With r2SCAN+rVV10 on r2SCAN geometries, we obtain for an interstitial metal atom, Mn, in organosilicate low-k dielectric (SiCOH) with [CH3]/[Si] = 2/3 (in the 0 charge state, mean over the most stable site of each cell) (remark: not checked against measurements; the glass is a bond-switching model) a solution energy (against bulk Mn) of 2.18 eV and a solution energy (against a free Mn atom) of -1.28 eV.
With HSE06 ΔSCF, we obtain for an Al atom (bonded to 5 O at 1.77 to 2.04 Å; 2.6 Å from the defect's centre; 2.0 Å into the amorphous Al2O3 from the interface) at an O vacancy with added 2 H (charge 0; 0.2 Å into the Si from the interface) in a stack of Al2O3 on Si(001) (remark: atoms' shifts narrowly missed their lab check; one small model of the interface; includes a wider rearrangement of the stack; the frozen core made Al's shifts 12% off in test molecules) a core-level Al 2p binding-energy shift (relative to the same atom without the defect) of 0.08 eV.
Calculations on CH3C(C)NC on the Al-precovered (14.3 atoms nm⁻²), Al/Co-terminated CoAl(110) surface (surface cell area 0.91 nm²) with r2SCAN+rVV10//rev-vdW-DF2 (remark: the same calculation in rev-vdW-DF2 missed its lab check on clean surfaces; the energy of spin polarization is rev-vdW-DF2's; the program warned about an electronic state; the slab's lower magnetic state isn't used) yield a change in adsorption energy from the clean surface (positive if weaker) of 0.93 eV.
Calculations on the (Al_C–B_C) defect complex in cubic C [Fd-3m] (+1 charge state, S = 1/2, symmetry close to Cs) with PBEsol on HSE06 geometries (remark: probably depends on the cell's size) yield a net spin on all the Al atoms of 0.04 electrons, a net spin on all the B atoms of 0.01 electrons and a net spin on all the C atoms of 0.95 electrons.